Computed values

TASK run on O vacancy near the interface of m-HfO2(001) on a-SiO2, in monoclinic HfO2, 5.9 Å from interface 1, at a 3-Hf coordinated site (remark: one site in one model; the same calculation in HSE06 missed its lab check) finished: ε(+2/+1) − E_VBM (monoclinic HfO2) = 3.26 eV, ε(+1/0) − E_VBM (monoclinic HfO2) = 3.75 eV, ε(0/-1) − E_VBM (monoclinic HfO2) = 5.12 eV, ε(-1/-2) − E_VBM (monoclinic HfO2) = 5.19 eV
HSE06 + Boltzmann transport with a constant relaxation time run on Al3 Au1 La1 (I4mm, tetragonal), DFT-r2SCAN optimised crystal structure (remark: the same calculation in r2SCAN missed its lab check on Hall coefficients for a constant mean free path) finished: low-field Hall coefficient R0 for H ∥ a at T = 295 K = 1.43 ×10⁻¹⁰ m³/C, RH (ordinary, B → 0, B ∥ c, T = 295 K, negative if electron-like) = 0.386 ×10⁻¹⁰ m³/C, orientationally averaged weak-field ordinary Hall coefficient at 295 K = 1.08 ×10⁻¹⁰ m³/C
PBEsol ΔSCF on r2SCAN+rVV10 geometries run on Ir(111), with a quarter layer of O in fcc hollows (2×2), Cl atom (bonded to B) of intact adsorbed BCl3, coverage 0.98 per nm² (remark: its lab check passed, but had no case like this; partly dissociated, with a bond stretched by over 18%; a bond of the surface opens) finished: EB(Cl 2p3/2) (EF = 0, calibrated to one experimental line) = 198.54 eV
r2SCAN+rVV10 run on α-cristobalite SiO2(101) with 4.9 single silanols per nm², etch step (*O)3Sn(OH) + HCl(g) → (*O)3SnCl + H2O(g) (HCl replacing OH; Sn in place of the reacting Si atom), 1.63 nm² cell (remark: the saddle covers only a later part of the step; charges from the smooth valence density) finished: Bader charge on the reacting Sn in the TS = 2.42 e, Bader charge on the reacting O in the TS = -1.33 e, Bader charge on the reacting Cl in the TS = -0.51 e, Bader charge on the reacting H in the TS = 0.66 e
rev-vdW-DF2 with spin-orbit coupling run on WS2–MoS2–WS2 trilayer slab with atomic planes in the sequence AbA BcB CbC from bottom to top, stacking listed bottom to top, anions in uppercase, layers strained to a common in-plane lattice constant (remark: not checked against measurements) finished: zone-center VBM energy with the top-side vacuum level set to zero = -5.522 eV, fraction of the VBM probability density in layer 1 from the bottom = 21 %, fraction of the VBM probability density in layer 2 from the bottom = 53 %, fraction of the VBM probability density in layer 3 from the bottom = 26 %, CBM energy at 0.53 of the distance from Γ to K, referenced to the top-surface vacuum level = -4.429 eV, share of the CBM partial charge density in layer 1 from the bottom = 30 %
PBE0-D3(BJ) run on gaseous Al(N(CH3)2)2(iPr-amd), iPr-amd: N,N'-diisopropylacetamidinate finished: r_min(Al–N) from the Al center to the ligand = 1.795 angstrom, longest Al-N bond length from the central atom to a ligand = 1.937 angstrom, intrinsic atomic orbital charge of the central Al atom = 1.16 e, QTAIM charge on the central Al atom = 2.48 e
ωB97X-D3(BJ) run on gaseous HfCl4(OMe2)⁻, doublet, anion of: tetrachloro(dimethyl ether)hafnium finished: Hf Hirshfeld charge = 0.33 e, lowest Hirshfeld (stockholder) charge at any one chlorine centre = -0.35 e, maximum Cl partial atomic charge (Hirshfeld) = -0.34 e, Hirshfeld charge on the dimethyl ether ligand = 0.04 e, Hirshfeld spin population on the Hf atom = 0.78, minimum Hirshfeld atomic spin population ρs(Cl) = 0.03
rev-vdW-DF2 run on the reaction CH3CH2CH2CH2* → CH3CH2CH2CH* + H* on Al/Ir-terminated IrAl(110) (remark: this method missed its lab check) finished: forward activation barrier from the adsorbed reactant = 0.58 eV
r2SCAN+rVV10 with HSE06 band edges run on gallium antimonide, molybdenum replacing gallium (Mo(Ga)), dopant-favourable growth limit, (Δμ_Mo, Δμ_Ga) = (-0.13, -0.42) eV with respect to the elements (remark: an unsure finite-size correction; the defect may not keep this charge in a larger cell; not checked against measurements) finished: defect formation energy ΔHD,q (q = -2, EF = EV) = 4.64 eV, defect formation energy ΔHD,q (q = -3, EF = EV) = 6.08 eV
DD-PBE0 on HSE06 geometries run on β-silicon nitride, titanium replacing silicon paired with a nitrogen-site vacancy (Ti(Si)–V(N)), charge -3, spin 1, on the N site with 3 Si at a mean 1.74 Å, about Cs symmetry (remark: the ground state is unsure) finished: summed spin population Σρ(N) = 0.32 electrons, summed spin population Σρ(Si) = 0.39 electrons, summed spin population Σρ(Ti) = 1.29 electrons
r2SCAN + one-dimensional multiphonon theory with HSE06 coupling run on alpha-alumina (R-3c, rhombohedral), bromine replacing oxygen (Br(O)), total magnetization (μB): 1 for q = 0, 0 for q = -1 (remark: one charge is never the lowest (negative U); near or past the s-wave limit, so it only shows fast capture; such values missed their lab check badly, and real capture can be far faster) finished: electron-capture cross section of the 0 charge state at room temperature, direct multiphonon process = 1.2e-15 cm²
PBEsol ΔSCF on HSE06 geometries run on SiO2 on Si0.75Ge0.25(001) biaxially strained to the Si lattice constant, O atom (bonded to 2 Si at 1.61 Å with an angle of 158°; 3.4 Å from the defect's centre; 2.2 Å into the amorphous SiO2 from the interface) at interstitial H (charge +1; 4.5 Å into the amorphous SiO2 from the interface) in a stack (remark: atoms' shifts narrowly missed their lab check; one small model of the interface; the alloy is an ordered stand-in) finished: EB − ⟨EB⟩ for O 1s (average taken inside the amorphous SiO2 without the defect) = 0.46 eV, O 1s initial-state shift with respect to the average binding energy in the interior of the amorphous SiO2 without the defect = 0.72 eV, screening contribution to the O 1s binding-energy shift with respect to the average inside the a-SiO2 without the defect = -0.26 eV
r2SCAN+rVV10 run on Y:Hf0.5Zr0.5O2 in the antipolar Pbca phase, 6.25 cation% Y, with compensating V_O on 1.56% of O sites, εxx = εyy = 0% referred to the polar phase's (111) plane, this phase's own lowest-energy orientation, one SQS realization, Hf15Zr15Y2O63 (remark: not checked against measurements) finished: shortest edge length of the pseudo-cubic unit cell = 5.034 angstrom, intermediate pseudocubic lattice constant = 5.095 angstrom, longest pseudocubic axis = 5.252 angstrom
r2SCAN with HSE06 band edges run on orthorhombic lead zirconate, hydrogen replacing oxygen (H(O)), site 4g, 2 × Zr + 1 × Pb, mean distance 2.21 Å, all Δμ = 0 relative to the elemental phases (remark: not checked against measurements) finished: formation energy ΔEf with the Fermi level at the center of the bandgap = 3.66 eV, lowest-formation-energy charge state at midgap = 1 e
HSE06 (partly with r2SCAN force constants) + T-matrix and Boltzmann transport run on monoclinic HfO2 (P21/c), H on O's site, threefold O site, charge +1, no free-carrier scattering, 1e20 defects/cm³, averaged over directions (remark: the same calculation in r2SCAN missed its lab check on dopants that give free carriers; the defect's scattering is probably a little low; the host's anharmonic force constants fit less well than usual) finished: thermal conductivity (lattice part, 200 K) = 18.9 W/(m·K), thermal conductivity (lattice part, 400 K) = 8.99 W/(m·K), thermal conductivity (lattice part, 600 K) = 6.11 W/(m·K)
rev-vdW-DF2//r2SCAN+rVV10 run on bare C54-TiSi2(001), Mo(C6H6)2 adsorbed, 1.57 nm² cell (remark: not checked against measurements; a lower, reacted state exists; a structure isn't fully relaxed; the slab has a lower form) finished: molecular adsorption energy, E(surface + molecule) − E(surface) − E(molecule) = -0.87 eV
B3LYP-D4/C-PCM run on first transition state in the aqueous cleavage of the Al-O bond of Al(OH)2(H2O)-OSi(OH)3 (a cluster model of a silicate of Al) by HF2⁻, 3 further explicit waters, etchant at 1 mol/L, a path on which the metal first binds the new group; at this point: Al-F forms and H transfer finished: d(Al–O) for the bond to the leaving group = 1.729 angstrom, imag. freq. (abs. value) = 81 cm⁻¹, length of the forming Al–F bond = 2.635 angstrom, bond angle between the attacking and departing groups = 81 °
r2SCAN-D4//ωB97X-D3(BJ) run on gaseous Ti(OMe)3(SMe), name: (methanethiolato)trimethoxotitanium (remark: not checked against measurements) finished: vertical IE = 8.05 eV, first adiabatic ionization energy = 7.65 eV, electron affinity E(optimized neutral) − E(optimized anion) = 0.58 eV, anion VDE = 1.12 eV
RPBE run on diffusion of host Ru atoms along the [1-100](11-24) STGB of HCP ruthenium (remark: the same calculation in r2SCAN missed its lab check) finished: total activation energy for diffusion along [1-100] = 2.94 eV, total activation energy for diffusion along [22-4-3] = 2.53 eV, change in diffusion activation energy from bulk to boundary (direction of lowest activation energy) = -2.38 eV
r2SCAN run on Ge1 Si3 (P-4m2, tetragonal), titanium at an interstitial site (Ti(i)), chemically ordered alloy (remark: may be far off, from a poor partition) finished: net atomic charge of Ti from Bader analysis, defect charge state +2 = 1.21 e, net atomic charge of Ti from Bader analysis, defect charge state +1 = 1.12 e, net atomic charge of Ti from Bader analysis, defect charge state 0 = 1.08 e
RPBE molecular dynamics run on (0001) surface of graphite, one impact of a neutral 14 eV Ar atom, projectile launched 60° from the normal, aimed to miss one top-layer carbon atom by 1.38 Å and another by 1.31 Å, 0 K substrate (remark: not checked against measurements; the slab relaxed to another structure in this functional; one trajectory, not a mean) finished: final kinetic energy of the scattered Ar atom = 9.62 eV, E_f/Ei of the scattered Ar = 68.7 %
scalar-relativistic r2SCAN run on an isolated pair of neutral Tc and Sb atoms, lowest electronic state found, positive if the Sb end is positive finished: dipole moment μ at an interatomic distance of 2.4 Å = -2.86 D
ωB97M-V//PBE0-D3(BJ) run on gas-phase reaction CF2Cl2 → CF2Cl + Cl finished: bond dissociation enthalpy at 298 K = 343.9 kJ mol⁻¹, free energy change ΔG for the reaction at 298 K, 1 bar = 299 kJ mol⁻¹, free energy change ΔG for the reaction at 500 K, 1 bar = 269 kJ mol⁻¹, free energy change ΔG for the reaction at 700 K, 1 bar = 239 kJ mol⁻¹
optB88-vdW//rev-vdW-DF2 run on atomic Rh adsorbed on Rh(111) precovered with 9.9 AlCl per nm², 1.01 nm² cell (remark: the same calculation in rev-vdW-DF2 missed its lab check on clean surfaces) finished: ΔE_form vs. Rh(s) = 0.53 eV, adsorption energy relative to that on the clean surface (positive = destabilized) = -0.94 eV